Computed values

## SiO2 (amorphous, free surface OH: 1.4 nm⁻²), etch step (*O)3Si(OH) + H2O(g) → (*O)2Si(OH)2 + *OH (H2O breaking the Si-O back bond, with a neighbouring group of the surface as the proton's relay), initial coordination shell of the reacting Si: 4 O at 1.62, 1.64, 1.64 and 1.66 Å, scissile bond 1.64 Å, supercell area 1.45 nm²
rev-vdW-DF2//r2SCAN+rVV10 results
remark: not checked against measurements; one patch of a glass that a learned potential made; one site of one small amorphous model; other bonds change too; the surface is metastable, as it has a lower form
reaction energy ΔE_r (product relative to isolated reactants): -0.80 eV

## the reaction Si2H6* → 2 SiH3* on Si-terminated CoSi2(111) precovered with 0.7 iPr-dad per nm², 1.49 nm² cell, iPr-dad: 1,4-diisopropyl-1,4-diazabutadiene
optB88-vdW//rev-vdW-DF2 results
remark: not checked against measurements
energy of reaction with all species adsorbed separately: -1.38 eV

## surface reaction Al(CH3CH(CH2)CH3)3F(ads) + RuF4(ads) → Al(CH3CH(CH2)CH3)2F(ads) + Ru(CH3CH(CH2)CH3)F4(ads) on RuAl(110) with Al/Ru termination
RPBE//rev-vdW-DF2 results
remark: this method puts whole depositions too far uphill
energy of reaction with all species adsorbed separately: -0.89 eV

## elementary step CCCH2O* + * → CH2CC* + O* on Ir(100)
RPBE//rev-vdW-DF2 results
remark: not checked against measurements
energy of reaction with all species adsorbed separately: -0.59 eV

## the reaction O2* → 2 O* on Hf/N-terminated HfN(100)
rev-vdW-DF2 results
remark: not checked against measurements
energy of reaction with all species adsorbed separately: -3.00 eV

## reaction Zr(CH3)2Cp2* + H* → Zr(CH3)Cp2* + CH4* on Al-terminated D023-ZrAl3(110)
r2SCAN+rVV10//rev-vdW-DF2 results
remark: this method puts whole depositions too far uphill
energy of reaction with all species adsorbed separately: -0.80 eV

## I atom transfer from adsorbed AlI2 to the Al-terminated NiAl(100) surface, leaving AlI*
r2SCAN+rVV10//rev-vdW-DF2 results
remark: this method puts whole depositions too far uphill; an adsorbate has partly split
energy of reaction with all species adsorbed separately: -0.73 eV

## reaction Rh(C2H4)(Cp)* → Rh(Cp)* + C2H4* on Rh(100)
optB88-vdW//rev-vdW-DF2 results
remark: this method puts whole depositions too far uphill; a bond is so stretched that an adsorbate may be little more than its pieces; a pose with a barely broken bond is lower
energy of reaction with all species adsorbed separately: 0.10 eV

## I atom transfer from adsorbed SiBr3I to the Si-terminated Mo5Si3(110) surface, leaving SiBr3*
r2SCAN+rVV10//rev-vdW-DF2 results
remark: not checked against measurements
energy of reaction with all species adsorbed separately: -1.81 eV

## Mo(NH)(PF3)* dissociation to MoN(PF3)* and H* on the Mo/N termination of β-Mo2N(001)
rev-vdW-DF2 results
remark: this method puts whole depositions too far uphill; a ligand is bound by another atom than usual
energy of reaction with all species adsorbed separately: 0.18 eV

## ZrO2 in the amorphous state, reaction Zr-O + H2S → Zr-SH + H-O of one molecule with one Zr-O bond, single site chosen for a low-energy product: bond length 1.96 Å, Zr under attack with 6 O neighbors, departing O with 2 Zr neighbors and a bond angle of 146°
r2SCAN+rVV10 results
remark: this method missed its lab check on reaction energies; a learned potential made the glass; other bonds change too; the search is unsure in glasses with a metal
E(product) − E(empty glass) − E(free molecule): 0.24 eV

## cleavage of one I atom from adsorbed SiBr2I to form SiBr2* and I* on the Sc/Si termination of ScSi(010) (axes chosen so that c < a < b)
RPBE//rev-vdW-DF2 results
remark: not checked against measurements
energy of reaction with all species adsorbed separately: -1.28 eV

## reaction Al(acac)(CH3)2* → Al(acac)(CH3)* + CH3* on Al/Cu-terminated η2-CuAl(001) (axes b < c < a), acac: acetylacetonate
rev-vdW-DF2 results
remark: this method puts whole depositions too far uphill
energy of reaction with all species adsorbed separately: -0.51 eV

## reaction Al(CH3CH(CH2)CH3)2(iPr-amd)* → Al(CH3CH(CH2)CH3)2* + iPr-amd* on Al-terminated Ni2Al3(10-11), iPr-amd: N,N'-diisopropylacetamidinate
optB88-vdW//rev-vdW-DF2 results
remark: this method puts whole depositions too far uphill
energy of reaction with all species adsorbed separately: -0.60 eV

## the reaction CH3OH* → CH3O* + H* on Ru(10-15) precovered with 5.9 C2H5 per nm², 1.35 nm² cell
RPBE//rev-vdW-DF2 results
remark: not checked against measurements; the layer rearranges into a higher form than its reference, and a lower one may exist; the layer rearranges into a lower form than its reference; the layer has a lower arrangement that the search missed; the search may have missed a lower arrangement of the layer
energy of reaction with all species adsorbed separately: -0.11 eV

## Si(110) surface with each topmost Si atom bonded to one H atom, etch step (*Si)(*SiH)2SiH + F2(g) → (*Si)(*SiH)SiHF + *SiHF (F2 breaking the Si-Si chain bond), 1.25 nm² supercell
rev-vdW-DF2//r2SCAN+rVV10 results
remark: not checked against measurements; the molecule's second half may instead land elsewhere or escape
reaction energy ΔE_r (product relative to isolated reactants): -6.50 eV

## bond cleavage in SiH3SiH2* to yield SiH3* and SiH2* on the Si-terminated HfSi(210) slab (bulk cell with b < c < a)
r2SCAN+rVV10//rev-vdW-DF2 results
remark: not checked against measurements; an adsorbate has partly split
energy of reaction with all species adsorbed separately: 0.23 eV

## the reaction SiIOCH(CH3)2* → SiOCH(CH3)2* + I* on Si/Ti-terminated C54-TiSi2(131) (axes a < b < c)
RPBE//rev-vdW-DF2 results
remark: not checked against measurements
energy of reaction with all species adsorbed separately: -0.40 eV

## the reaction Ti(NH2)CpCl3* → Ti(HCl)Cp(NH)Cl2* on N/Ti-terminated TiN(100)
optB88-vdW//rev-vdW-DF2 results
remark: this method puts whole depositions too far uphill; a bond is so stretched that an adsorbate may be little more than its pieces
energy of reaction with all species adsorbed separately: 1.76 eV

## the reaction Si2H6* + Cl* → SiH3SiH2* + HCl* on Si-terminated IrSi(011) (axes b < a < c) precovered with 8.9 Cl per nm², 1.57 nm² cell
RPBE//rev-vdW-DF2 results
remark: not checked against measurements
energy of reaction with all species adsorbed separately: -0.50 eV

## LaAlO3 in the amorphous state, reaction Al-O + CH3OH → Al-OCH3 + H-O of one molecule with one Al-O bond, mean value for 3 representative bonds
r2SCAN on r2SCAN+rVV10 geometries results
remark: the same calculation in r2SCAN+rVV10 missed its lab check on reaction energies; a learned potential made the glass; the search is unsure in glasses with a metal; many such bonds gave no path; at some sites the attacked bond doesn't fully break
E(product) − E(empty glass) − E(free molecule): 2.53 eV

## the reaction COH* → CO* + H* on Pt(111)
r2SCAN+rVV10//rev-vdW-DF2 results
remark: not checked against measurements
energy of reaction with all species adsorbed separately: -0.52 eV

## clean surface of amorphous Al2O3, ligand transfer O* + TiF4 → O-TiF3* + F*, which hands F to a top Al atom (originally bonded to 3 O), surface unit cell of 1.11 nm²
ωB97M-V//r2SCAN+rVV10 results
remark: not checked against measurements; includes a rearrangement of the surface; one patch of a glass that a learned potential made
ΔE from the separated reactants to the product: -2.72 eV

## dissociation of adsorbed CH3NCH2 into adsorbed CH3N and CH2 on the (101) surface of θ-CuAl2, Al/Cu-terminated
optB88-vdW//rev-vdW-DF2 results
remark: not checked against measurements
energy of reaction with all species adsorbed separately: -0.24 eV

## CH3OH* → CH2OH* + H* on Mo(110) precovered with 8.9 Cl/nm², 1.12 nm² surface supercell
r2SCAN+rVV10//rev-vdW-DF2 results
remark: not checked against measurements; the layer rearranges into a higher form than its reference, and a lower one may exist
energy of reaction with all species adsorbed separately: 0.88 eV